Computed values

glassy InGaZnO4, In atom (with a share of the trapped electrons; neighbours O at 2.07 and 2.19 Å; nearest metal Zn at 2.67 Å; 1.97 Å from the defect) at an O vacancy holding one H (charge -1; as H on metal; the missing O was bonded to 3 In and 1 Zn; nearest metals Zn at 1.6 Å, In at 2.0 Å, In at 2.3 Å, In at 2.5 Å and Ga at 3.6 Å)
functional: HSE06 on r2SCAN geometries
remark: such values missed their lab check, which had only other elements; a learned potential made the glass; metals trap two of the electrons, and in HSE06 such forms are almost never as stable as charge +1; the sign means little, as η is near 1
nuclear quadrupole interaction constant C_Q(¹¹⁵In): 548 MHz
EFG tensor asymmetry: 0.97